{"compound": "α-quartz silica", "space_group": "P3221", "system": "B_i center, charge +3, C2 symmetry", "method": "PBEsol at r²SCAN's lattice", "average distance between the defect B atom and 4 neighboring O atoms [Å]": 1.513}